Computed values

TiSi2 in Fddd, randomly placed interstitial O atoms, 11.9 per 100 lattice sites, atoms at rest, averaged over directions / PBEsol + Kubo-Greenwood (remark: not checked against measurements; the interstitials may not be on their most stable site; another site could change it twofold or more; not fully relaxed) / residual resistivity 215 μΩ cm / residual resistivity per defect concentration 18 μΩ cm per % of sites
gas-phase dissociation AsHEt → AsH + C2H5 / CCSD(T)//ωB97X-D3(BJ) (remark: not checked against measurements) / bond dissociation energy at 0 K 2.33 eV
MgO in Fm-3m, nickel in an interstitial position, neutral, 1e20 defects/cm³, 300 K, relaxation-time approximation / r2SCAN + T-matrix and Boltzmann transport (remark: this method missed its lab check; rough, as an atom is too loosely held to be harmonic) / phonon frequency (below which 50% of the heat is carried) 6.7 THz / phonon mean free path (below which 50% of the heat is carried) 19 nm
HfSb in P2_13, r2SCAN structure / r2SCAN + Boltzmann transport with a constant mean free path (remark: not checked against measurements) / transverse orbital magnetoresistance Δρ/ρ (averaged over three axes, with field times mean free path at 100 T nm) 0.79 % / transverse orbital magnetoresistance Δρ/ρ (averaged over three axes, with field times mean free path at 1000 T nm) 26 % / longitudinal orbital magnetoresistance Δρ/ρ (averaged over three axes, with field times mean free path at 100 T nm) 0.20 % / longitudinal orbital magnetoresistance Δρ/ρ (averaged over three axes, with field times mean free path at 1000 T nm) 4.9 %
hydrogen interstitial defect in amorphous In-Ga-Zn oxide of metal composition In:Ga:Zn = 2:1:1, 171-atom sample no. 7 / r²SCAN (remark: a learned potential made the glass; the activation energy is too high, to judge by measurements) / long-range migration barrier from the deepest site (charge +1) 1.19 eV
reaction TaCl5* + H* → TaCl4* + HCl* on Al-terminated Al3Ta(110) / harmonic transition-state theory on r2SCAN+rVV10//rev-vdW-DF2 (remark: the same calculation in rev-vdW-DF2 missed its lab check on barriers; only an estimate, as no saddle converged) / log10 of the forward rate constant in s⁻¹ (200 °C, per site at unit coverages) 0.7 / log10 of the forward rate constant in s⁻¹ (300 °C, per site at unit coverages) 2.7 / log10 of the forward rate constant in s⁻¹ (400 °C, per site at unit coverages) 4.0
elementary step cyclo[CH(SiCl)CHCHCHCH]* → cyclo[CH(Si)CHCHCHCH]* + Cl* over Si-terminated MoSi2(112) (tetragonal phase) / harmonic transition-state theory on optB88-vdW//rev-vdW-DF2 (remark: the same calculation in rev-vdW-DF2 missed its lab check on barriers; the surface itself rearranges) / log10 of the forward rate constant in s⁻¹ (200 °C) 7.5 / log10 of the forward rate constant in s⁻¹ (300 °C) 8.6 / log10 of the forward rate constant in s⁻¹ (400 °C) 9.3 / log10 of the backward rate constant in s⁻¹ (300 °C, per site at unit coverages) 7.3
iridium cluster (n = 5) on a graphene support, unreacted with the surface / rev-vdW-DF2 (remark: the same calculation in r2SCAN+rVV10 missed its lab check; the flat form isn't level) / energy of the heaped or upright form less the flat-lying form -1.29 eV
isolated neutral Cl–Y atom pair, lowest electronic state found / scalar-relativistic r2SCAN / highest occupied orbital energy (0.2 Å apart) -3.76 eV / highest occupied orbital energy (0.25 Å apart) -3.76 eV / highest occupied orbital energy (0.3 Å apart) -3.60 eV / highest occupied orbital energy (0.35 Å apart) -3.42 eV / highest occupied orbital energy (0.4 Å apart) -3.00 eV / highest occupied orbital energy (0.45 Å apart) -5.67 eV
otherwise hydrogen-covered silicon (001)-(2×1) surface, reaction C2H4(g) → C2H4* (addition to dangling bonds; one C atom bonds to each site) at the two atoms of one dimer (bare Si and bare Si), 2.36 nm² cell / rev-vdW-DF2//r2SCAN+rVV10 (remark: r2SCAN+rVV10 missed its lab check on barriers) / activation barrier (from the adsorbed state) 0.10 eV / transition-state energy (relative to the separated reactants) -0.52 eV / reverse barrier 1.65 eV
amorphous In-Ga-Zn-O (In:Ga:Zn = 10:1:1), O atom (bonded to 3 In and 1 Zn; to 2 In and 1 Zn without the defect; 2.46 Å from the defect) at interstitial H (charge -1; as H on metal; nearest metals In at 1.9 Å, In at 2.0 Å, Ga at 2.8 Å, Ga at 3.0 Å and In at 3.1 Å) / r²SCAN (remark: not checked against measurements; a learned potential made the glass; usually not the lowest form at this charge; without the cell's charged background, about 0.2 eV higher per unit of positive charge; with the core hole its sign may differ) / initial-state O 1s binding-energy shift (relative to its element's mean in the defect-free film) -0.55 eV / initial-state O 1s binding-energy shift (relative to the same atom without the defect) -0.26 eV
amorphous MoO3 with 4.1 OH per nm² (a model of molybdenum's native oxide), reaction Ru(tmm)(CO)3 → Ru(tmm)(CO)2* + CO (Ru(tmm)(CO)3 = tricarbonyl(trimethylenemethane)ruthenium) at a full inhibitor layer of acetic acid (bound by AcOH + OH* → C2H3O2* + H2O; 4.1 per nm²), 1.46 nm² cell / rev-vdW-DF2//r2SCAN+rVV10 (remark: not checked against measurements; from a constrained structure, not a true saddle; one patch of a glass that a learned potential made; the reference layer relaxed to a lower form) / transition-state energy (relative to the separated reactants) 1.24 eV / shift of the transition-state energy by the inhibitor (inhibited less uninhibited surface, each at its best site) 0.03 eV
amorphous HfO2 surface with an OH density of 6.7 nm⁻², reaction O-H* + Hf(MeCp)2Me(OMe) → O-Hf(MeCp)2Me* + MeOH (Hf(MeCp)2Me(OMe) = methoxo(methyl)bis(methylcyclopentadienyl)hafnium) at a full inhibitor layer of acetic acid (bound by AcOH + OH* → C2H3O2* + H2O; 6.7 per nm²), less one molecule per cell,, 1.19 nm² cell / HSE06-D3(BJ)//r2SCAN+rVV10 (remark: not checked against measurements; a surface atom is drawn up, over an unknown barrier; one patch of a glass that a learned potential made; other bonds change too) / reaction energy (from the separated reactants to the separated products) 0.19 eV
gas-phase reaction Pt(CO)3(SMe2) → Pt(CO)3 + Me2S / a collision-limit estimate on CCSD(T)//PBE0-D3(BJ) (remark: not checked against measurements; at the collision or kT/h limit) / log10 of an upper bound on the high-pressure rate constant in s⁻¹ (200 °C) 13.0
BHOC(CF3)(CHC(CF3)(O)) adsorbed on Rh(211) / optB88-vdW//rev-vdW-DF2 (remark: the same calculation in rev-vdW-DF2 missed its lab check; some starts fell apart, so it may be short-lived) / formation energy (against BH3(g), H2O(g), CH4(g), HF(g) and H2(g)) 5.44 eV
α-cristobalite SiO2(101) surface with 4.9 single silanols/nm², etch step (*O)SiF3 + CF4(g) → *OCF3 + SiF4(g) (CF4 breaking the last Si-O back bond; once the site has reacted with 2 HF), 1.63 nm² cell / r2SCAN+rVV10 (remark: this method missed its lab check on barriers) / activation barrier (from the adsorbed state) 2.93 eV / transition-state energy (relative to the separated reactants) 2.68 eV / reverse barrier (from the adsorbed products) 2.93 eV / overall barrier (largest rise from any state to a later one, desorption included) 2.93 eV
a free-standing (0001) film of 6 cation layers cut from wurtzite (P63mc) AlN, 2×2 cell, with 3 × (OH⁻ added on the positive face and H⁺ added on the negative face) per 33 Å² cell / r2SCAN+rVV10 (remark: the same calculation in HSE06 missed its lab check; sensitive to the arrangement of H; the k-mesh can miss a band edge) / ionisation energy (from the bulk band edge, polarization's positive face) 5.87 eV / ionisation energy (from the bulk band edge, polarization's negative face) 4.26 eV
orthorhombic-phase Hf0.5Zr0.5O2 with TiN(111) top and bottom electrodes and 5.6 O atoms added per nm², O atom (bonded to 2 Hf at 2.11 to 2.27 Å and 2 Zr at 2.19 to 2.23 Å; 2.6 Å from the defect's centre; 4.1 Å into the orthorhombic Hf0.5Zr0.5O2 from the electrode's outer plane that the polarization points away from) at interstitial H (2.2 Å into the orthorhombic Hf0.5Zr0.5O2 from the electrode's outer plane that the polarization points away from) in a stack / r2SCAN ΔSCF (remark: atoms' shifts narrowly missed their lab check; one small model of the interface; the oxide has a head-to-head domain wall; the shift's zero is unsure by a few tenths of an eV) / core-level O 1s binding-energy shift (relative to the mean line 3 to 5.5 Å from the metal in the orthorhombic Hf0.5Zr0.5O2 without the defect) -0.24 eV
oxygen-deficient ferroelectric o-phase Hf0.25Zr0.75O2 (Pca2_1), uncompensated, O-site vacancy fraction 4.69%, stress-free, one quasi-random Zr24Hf8O61 cell, uniform polarization reversal with oxygen crossing the cation planes, through Pbcm / r2SCAN+rVV10 (remark: this method missed its lab check; real films switch at far lower fields) / intrinsic coercive field from the path's steepest slope (forward) 12.4 MV/cm / intrinsic coercive field from the path's steepest slope (backward) 12.1 MV/cm
bare W(110) surface, reaction [Cl]* + Hf(NMe2)4 → NMe2* + [Cl]Hf(NMe2)3 (Hf(NMe2)4 = tetrakis(dimethylamido)hafnium) at a full inhibitor layer of trichloro(propyl)silane (bound by Si(nPr)Cl3 → SiC3H7* + 3 Cl*; 1.3 per nm²), 1.48 nm² cell, gas at 10 Pa / transition-state theory on r2SCAN+rVV10 (remark: not checked against measurements; from a constrained structure, not a true saddle; with estimated vibrations) / Arrhenius activation energy of the reaction from the adsorbed state (250 °C) 0.70 eV / log10 of the prefactor of the reaction from the adsorbed state in s⁻¹ (250 °C) 13.1 / log10 of the rate constant of the reaction from the adsorbed state in s⁻¹ (250 °C) 6.4 / log10 of the reaction probability per collision (250 °C) -1.5
single Cl-for-O substitution in an amorphous oxide with cation composition In:Ga:Zn = 2:3:1 / DD-PBE0 (remark: a learned potential made the glass; not checked against measurements; the sites that gave a value needn't be typical) / standard deviation over sites of the reaction energy of filling the O vacancy (from ½Cl2, charge 0 when empty and +1 when filled, Fermi level at the conduction band minimum) 0.62 eV / standard deviation over sites of the reaction energy of filling the O vacancy (from ½Cl2, charge +2 when empty and +1 when filled, Fermi level at the conduction band minimum) 0.61 eV
CH3CH(CH3)O overlayer on the Al-terminated (110) face of γ-TiAl, 1.37 nm² cell / RPBE//rev-vdW-DF2 (remark: not checked against measurements; the surface itself rearranges; may be far too high, as forms that rebuild the surface were set aside) / mean formation energy per adsorbate (7.3 per nm², against CH4(g), H2O(g) and H2(g)) 3.50 eV
unsupported 6-cation-layer (001) slab cleaved from ferroelectric o-ZrO2 (Pca21), polar axis c, with 1 × (Cl⁻ added on the positive face and H⁺ added on the negative face) per 27 Å² cell / one-shot HSE06 on r2SCAN+rVV10 orbitals and geometries (remark: not checked against measurements; rough, as the bare film leaves this phase) / energy change from the bare film (per pair of charges put on the faces, taking up HCl, negative if favorable) -1.345 eV
CTa in Fm-3m, in tension along [100], other stresses relaxed / PBEsol / true tensile stress (at 1% tensile strain) 7.40 GPa / true tensile stress (at 2.5% tensile strain) 16.6 GPa / true tensile stress (at 5% tensile strain) 28.2 GPa
Al in Fm-3m, in shear on (110) along [1-10], other stresses relaxed / r²SCAN (remark: past the first instability in r2SCAN) / stiffness of the softest long-wavelength acoustic wave (at 20% shear strain) 2.5 GPa
Zr at the coincidence interface of Cu(111) with N-terminated TiN(111), one solute atom per 0.66 nm², matched at 4:3 surface cells, rotated by 30°, TiN strained by -2.4% and -2.4% / r²SCAN (remark: not checked against measurements; an idealized interface, with no sites tried inside the TiN; the two sides sheared, so it depends on the coverage) / free-surface segregation energy from a substitutional site in bulk Cu (negative if bound) (solute on the TiN fracture surface) -4.58 eV
gas-phase reaction RuF3 → RuF2 + F / a collision-limit estimate on ωB97M(2)//PBE0-D3(BJ) with Lindemann falloff (remark: not checked against measurements; spin-orbit coupling is treated only roughly) / log10 of an upper bound on the rate constant in s⁻¹ (300 °C, in 100 Pa of N2) -15.6
bare Ir(111), C atom (bonded to H and 2 C, and to 2 Ir of the surface; C-C 1.45 to 1.48 Å, C-surface Ir 2.14 to 2.34 Å) of intact adsorbed CoCp2, coverage 0.98 per nm² / RPBE ΔSCF on r2SCAN+rVV10 geometries (remark: its lab check passed, but had no case like this; partly dissociated, with a bond stretched by over 18%) / core-level C 1s binding energy (from the Fermi level, calibrated to one measured line) 284.77 eV
gaseous InF3(OMe2) / PBE0-D3(BJ) / In-F distance (centre to ligand) 1.941 Å / In-O distance (centre to ligand) 2.218 Å / intrinsic atomic orbital charge on the central In 1.64 e / Bader charge on the central In 2.09 e
bare Mo(110), surface Mo atom (bonded to 10 Mo, and to 2 C of the adsorbate; level with the adsorbate-free surface's top heavy atom; one of 2 alike) beside reacted C2H4 (split into C2H2 (on Mo) and 2 × H (on Mo)), coverage 0.89 per nm² / RPBE ΔSCF on r2SCAN+rVV10 geometries (remark: other products may be lower) / core-level Mo 3d5/2 binding energy (from the Fermi level, calibrated to one measured line) 227.73 eV / core-level Mo 3d5/2 binding-energy shift (relative to the substrate's own line) -0.17 eV
Si(001)-2x1:Cl, reaction GeH2(g) + Cl* → GeH2Cl* (insertion in a surface bond) at a surface Ge atom next to Ge, 2.36 nm² cell / ωB97M-V//r2SCAN+rVV10 (remark: not checked against measurements) / adsorption energy before reaction (negative if bound) -0.47 eV / reaction energy (from the separated reactants to the product) -2.13 eV
amorphous In-Ga-Zn oxide (In:Ga:Zn = 2:1:2), O atom (bonded to 2 In and 1 Zn; to 2 In and 2 Zn without the defect; 3.66 Å from the defect) at interstitial H (charge +1; as a hydroxyl; nearest metals In at 2.5 Å, Zn at 2.7 Å, In at 2.8 Å, Ga at 2.9 Å and In at 3.1 Å) / LAK on r2SCAN geometries (remark: such values missed their lab check; a learned potential made the glass) / quadrupole coupling C_Q of ¹⁷O 4.55 MHz